{"compound": "Pt5Pd2Nb", "space_group": "I4/mmm", "method": "r2SCAN", "shear modulus [GPa]": 75.4, "Young's modulus [GPa]": 204, "Poisson ratio": 0.36, "density [g/cm³]": 17.3, "hydrostatic bulk modulus [GPa]": 237, "universal anisotropy index": 0.88}
{"compound": "Ru3SmB2", "space_group": "P6/mmm", "method": "r2SCAN", "shear modulus [GPa]": 110, "Young's modulus [GPa]": 286, "Poisson ratio": 0.30, "density [g/cm³]": 9.93, "hydrostatic bulk modulus [GPa]": 233, "universal anisotropy index": 0.06}
{"compound": "Sr2ZnBi2", "space_group": "Pbcm", "method": "r2SCAN+rVV10", "shear modulus [GPa]": 23.1, "Young's modulus [GPa]": 56.6, "Poisson ratio": 0.23, "density [g/cm³]": 6.55, "hydrostatic bulk modulus [GPa]": 34.3, "universal anisotropy index": 0.04}
{"compound": "C26H22N2O10S2", "space_group": "P-1", "method": "r2SCAN+rVV10", "shear modulus [GPa]": 5.6, "Young's modulus [GPa]": 15.2, "Poisson ratio": 0.36, "density [g/cm³]": 1.65, "hydrostatic bulk modulus [GPa]": 15.8, "universal anisotropy index": 4.7}
{"compound": "GaPdLa2", "space_group": "Amm2", "method": "r2SCAN", "shear modulus [GPa]": 7.1, "Young's modulus [GPa]": 20.4, "Poisson ratio": 0.44, "density [g/cm³]": 7.02, "hydrostatic bulk modulus [GPa]": 50.5, "universal anisotropy index": 7.8}
{"compound": "InNiTi", "space_group": "P63/mmc", "method": "r2SCAN", "shear modulus [GPa]": 60.1, "Young's modulus [GPa]": 157, "Poisson ratio": 0.31, "density [g/cm³]": 7.84, "hydrostatic bulk modulus [GPa]": 137, "universal anisotropy index": 0.12}
{"compound": "Al6RhCo5", "space_group": "Cmmm", "method": "r2SCAN", "shear modulus [GPa]": 128, "Young's modulus [GPa]": 310, "Poisson ratio": 0.21, "density [g/cm³]": 6.59, "hydrostatic bulk modulus [GPa]": 177, "universal anisotropy index": 0.19}
{"compound": "Bi2GdO4Br", "space_group": "P4/mmm", "method": "r2SCAN", "shear modulus [GPa]": 39.8, "Young's modulus [GPa]": 101, "Poisson ratio": 0.27, "density [g/cm³]": 8.43, "hydrostatic bulk modulus [GPa]": 65.1, "universal anisotropy index": 1.6}